* methylated amorphous SiO2 as a model for SiOCH, with 2.8 Si–CH3 nm⁻² and 1.4 OH nm⁻², reaction O-H* + Ta(NMe2)5 → O-Ta(NMe2)4* + HNMe2 (Ta(NMe2)5 = pentakis(dimethylamido)tantalum) at a full inhibitor layer of (dimethylamino)trimethylsilane (bound by SiMe3(NMe2) + H* → SiC3H9* + C2H7N; 0.7 per nm²), 1.45 nm² supercell, gas pressure 10 Pa: transition-state theory on ωB97M-V//r²SCAN+rVV10 (remark: not checked against measurements; one patch of a glass that a learned potential made; the slab may have a lower form; with estimated vibrations) log10 of the net turnover frequency in s⁻¹ at 150 °C, neglecting competing reactions -3.5, log10 of the net turnover frequency in s⁻¹ at 250 °C, neglecting competing reactions -3.2, log10 of the net turnover frequency in s⁻¹ at 350 °C, neglecting competing reactions -3.0